First-principles data

Compound; Space group; Case; Method; Remark; Result
Ir; Fm-3m; V substituting for Ir at the unstable stacking fault for 1/6[11-2] slip on (111); r2SCAN; -; "Bader charge of V at the site nearest the fault plane 1.39 e; nearest-neighbor distance of V on the site nearest the fault plane 2.644 Å; QTAIM charge of V at a site remote from the fault 1.39 e; distance between V and its closest neighboring atom, far from the fault 2.683 Å; relaxation volume far from the fault -1.4 Å³"
gaseous CuMe; -; -; PBE0-D3(BJ); -; "Cu-C internuclear separation (center-ligand) 1.876 Å; intrinsic atomic orbital partial charge on the central copper 0.33 e; atoms-in-molecules (AIM) charge of the central Cu atom 0.24 e"
amorphous InGaZnO₄ generated with a cooling rate of 3 K/ps; -; "O atom (bonded to 2 In and 1 Zn; 2.90 Å from the defect) at interstitial H (charge -1; as a hydroxyl; nearest metals In at 2.5 Å, Zn at 2.6 Å, In at 2.6 Å, Ga at 2.8 Å and Zn at 2.8 Å)"; HSE06 on r2SCAN geometries; "such values missed their lab check; a learned potential made the glass; it may ionize in a larger cell; metals trap two of the electrons, and in HSE06 such forms are almost never as stable as charge +1"; ¹⁷O quadrupolar coupling constant C_Q 4.74 MHz
yttrium-doped tetragonal ZrO₂ (space group P42/nmc) with Y on 6.25% of its cation sites and compensating vacancies on 1.56% of its O sites; -; polar-phase (001) in-plane lattice, ε_∥ = -3%, this phase in its lowest-energy epitaxial orientation, single quasirandom Zr₃₀Y₂O₆₃ supercell; r2SCAN; the same calculation in r2SCAN+rVV10 missed its lab check; energy difference from the polar Pca2_1 film, E − E_film(Pca2_1) -28.9 meV per formula unit
the gas-phase reaction InH → In + H; -; -; a collision-limit estimate on ωB97M-V//PBE0-D3(BJ); "not checked against measurements; spin-orbit coupling is treated only roughly"; "log10(k∞,max/s⁻¹) at 200 °C -11.9; log10(k∞,max/s⁻¹) at 300 °C -7.2; log10(k∞,max/s⁻¹) at 400 °C -3.9"
gas-phase dissociation GeMe3(OAc) → GeMe3 + OAc; -; -; PBE0-D3(BJ)//ωB97X-D3(BJ); not checked against measurements; ΔE_diss(0 K) 4.22 eV
wurtzite AlN; P6₃mc; Sb-for-Al substitution, neutral defect, directionally averaged; r2SCAN + T-matrix and Boltzmann transport; this method missed its lab check; "threshold defect concentration (10% decrease in lattice thermal conductivity κ_lat, 300 K) 1.6e+18 cm^-3; threshold defect concentration (50% decrease in lattice thermal conductivity κ_lat, 300 K) 3.1e+19 cm^-3"
Co(acac)2 adsorbed on Co/Si-terminated CoSi2(110); -; acac: acetylacetonate; detailed balance with unit sticking on optB88-vdW//rev-vdW-DF2; the same calculation in rev-vdW-DF2 missed its lab check on binding energies; "log10 k_des(200 °C) in s⁻¹ -12.1; log10 k_des(300 °C) in s⁻¹ -6.3; log10 k_des(400 °C) in s⁻¹ -2.3"
cubic BAs; F-43m; interstitial Si, charge +2; PBEsol; from a small supercell, whose images affect the defect strongly; isotropic on-site force constant of Si 13.2 eV/Å²
Si dangling bond with two Si and one O back bonds near the interface of Si(001) with a Hf₀.₅Zr₀.₅O₂/SiO₂ stack; -; interface 4 (lower Si(001) face in contact with SiO₂), 0.5 Å into the Si; r2SCAN; "one site in one model; one charge is only metastable; the same calculation in HSE06 failed its lab check"; "(+1/0) charge transition level above the Si VBM -0.02 eV; (0/-1) charge transition level above the Si VBM 0.85 eV"
Si–O bond scission in Si(OSiH₃)₂F-OSiH₃, a molecular model of SiO₂, via acidic hydrolysis with H₃O⁺ in water; -; 3 added explicit waters, c(etchant) = 1 mol/L, along the associative path; PBE0-D3(BJ)/SMD//B3LYP-D4; "this method missed its lab check; probably too high, as the hydronium must stay beside the bond"; "activation free energy at 25 °C (largest rise from the reactants or any earlier minimum) 105.6 kJ/mol; log10 of the reaction rate per bond in 1/s from the Eyring equation at 25 °C with 1 M etchant -5.7"
amorphous oxide with a metal composition of In:Ga:Zn = 4:2:3; -; O atom (bonded to 1 In, 1 Ga and 2 Zn at 1.85 to 2.24 Å), non-defective cell, melt-quench realization 5; LAK on r2SCAN geometries; "such values missed their lab check; a learned potential made the glass"; ¹⁷O quadrupolar coupling constant C_Q -2.18 MHz
amorphous HfO2 with 6.7 F per nm²; -; ligand transfer F* + Ga(NMe2)3 → NMe2* + GaF(NMe2)2, which hands NMe2 to a top Hf atom (originally bonded to 5 F and 1 O), 1.19 nm² cell; r2SCAN+rVV10; "one patch of a glass that a learned potential made; the product has a lower form; the surface is metastable, as it has a lower form"; product-state length of the new N-Hf bond 2.01 Å
Ge (Fd-3m) with Sb on 0.463% of the Ge sites (2.0×10²⁰ cm⁻³); -; periodic array of neutral dopants, at the undoped r2SCAN lattice, no spin-orbit coupling, conduction band edge taken at L; LAK on r2SCAN geometries; "not checked against measurements; the sampled k-points may miss some valleys"; height of the Fermi level above the conduction band bottom 0.193 eV
an isolated pair of neutral V and Hg atoms; -; lowest electronic state found; scalar-relativistic r2SCAN; -; "E(HOMO) at a distance of 2.2 Å -3.18 eV; E(HOMO) at a distance of 2.4 Å -3.46 eV; E(HOMO) at a distance of 2.6 Å -3.38 eV"
wurtzite GaN; P6₃mc; Ni interstitial, charge +1, spin 1/2, about Cs symmetry, nucleus: Ga with 4 N at 1.90 to 2.10 Å and 1 Ni at 2.31 Å, 2.31 Å from the atom with the most spin, mean of 2 alike; PBEsol on HSE06 geometries; -; N↑ − N↓ in the atom's Voronoi cell 0.001 electrons
wurtzite AlN with 4.17% Zn and 4.17% Ti on the cation sublattice; -; zero pressure, one Al₄₄Zn₂Ti₂N₄₈ SQS; LDA; not checked against measurements; "a-axis length 3.102 Å; unit-cell dimension along the c axis 4.953 Å"
aqueous [Ru(C2H3O2)(OH)(H2O)4]⁺; -; "octahedral, doublet, ligand bound by 1 carboxyl O; ligand, in any protonation state: acetate"; ωB97M-V/SMD//B3LYP-D4 with no outer waters; a structure keeps a stray imaginary mode; "Ru IAO atomic charge 1.34 e; intrinsic atomic orbital charge on the acetate ligand -0.55 e; IAO charge per coordinated H2O (avg.) 0.17 e; net IAO charge on coordinated hydroxide -0.47 e; IAO partial charge of the most positively charged hydrogen atom 0.446 e; integrated spin density on Ru 0.85"
Si(100)-(2×1), with one H on each dimer atom; -; (cyclopentadienyl)trimethoxohafnium adsorbed, 1.18 nm² cell; transition-state theory on ωB97M-V//r2SCAN+rVV10; not checked against measurements; log10 of the rate constant for non-dissociative desorption in s⁻¹ at 150 °C 12.6
zinc-blende Si₀.₅Ge₀.₅; -; Fe interstitial, alloy with ordered site occupancy, spin-only moment 3 μ_B at charge state +1, 2 μ_B at charge state 0; HSE06 + one-dimensional multiphonon theory; "other routes probably dominate; such values missed their lab check badly, and real capture can be far faster"; "direct MPE electron capture cross section at 300 K (initial charge +1) 4.1e-16 cm²; direct MPE electron capture cross section at 150 K (initial charge +1) 8e-17 cm²; direct MPE electron capture cross section at 450 K (initial charge +1) 9.6e-16 cm²; nonradiative electron capture coefficient at 300 K, direct multiphonon emission, for a center initially in charge state +1 8.3e-09 cm³/s; thermal activation energy of σ_n near 300 K, electron capture at q = +1 0.06 eV"
silanol-terminated SiO₂(101) in the α-cristobalite structure, α_OH = 4.9 OH/nm² (single silanols only); -; "reaction O-Sn(NMe2)3* + H → O-Sn(NMe2)2* + HNMe2 (ligand's removal by a hydrogen atom; following O-H* + Sn(NMe2)4 → O-Sn(NMe2)3* + HNMe2; the grafted Sn is bonded to one O of the surface), 1.63 nm² supercell"; transition-state theory on HSE06-D3(BJ)//r2SCAN+rVV10 with a ωB97M-V cluster correction; "not checked against measurements; a barrierless path may exist; a lower path may exist; the surface has already gained unpaired spins"; "log10(k/s⁻¹) from the adsorbed state at 100 °C 1.0; log10(k/s⁻¹) from the adsorbed state at 200 °C 3.6; log10(k/s⁻¹) from the adsorbed state at 300 °C 5.3; log10(k/s⁻¹) from the adsorbed state at 400 °C 6.5"
solid Au(C11H20N2)(Me) (C11H20N2 has SMILES CC(C)(C)n1[c-][n+](C(C)(C)C)cc1); -; molecular crystal, space group P21/c, 8 formula units per primitive cell; rev-vdW-DF2; -; "d_avg(Au–C) 2.069 Å; minimum intermolecular H–H distance 2.05 Å; nearest C–H distance between neighboring molecules 2.72 Å; minimum intermolecular C–C distance 3.42 Å; nearest Au–C distance between neighboring molecules 3.85 Å"
aluminum-doped TiO₂ anatase with interstitial lithium (2 Al in place of Ti and 2 Li_int in 8 formula units); -; stress-free P-4m2 cell, most stable atomic arrangement found, axes from the ideal anatase unit cell (a ≤ b); r2SCAN+rVV10; this method missed its lab check; "soft-mode frequency ω_s in the a direction 66 1/cm; soft-mode frequency (E ∥ b) 66 1/cm; c-axis soft-mode frequency 165 1/cm; soft-mode share of the a-axis lattice permittivity 0.39; Δε_soft/ε_ion along b 0.39; fraction of the c-axis ionic permittivity due to the soft mode 0.46"
gas-phase dissociative electron attachment e⁻ + MoCl5(OMe2) → MoCl5⁻ + Me2O; -; -; PBE0-D3(BJ)//ωB97X-D3(BJ); not checked against measurements; thermochemical onset at 0 K -3.49 eV